Calculated properties

- trigonal SiGe in #156, (11-20)-oriented surface, 7.9 Å film, hydrogen-capped: LDA conduction band minimum below the vacuum level 3.47 eV